First-principles data

At the DFT-r2SCAN level, LaTi2InC [P4/mmm] (on the lattice of LaTi2AlC) shows a lowest optical phonon frequency at Γ (imaginary shown as negative) of -59.60 cm⁻¹.